First-principles data

[r²SCAN] CaTlBi (space group F-43m): lowest zone-center optical phonon frequency (negative if imaginary) = 74.29 cm-1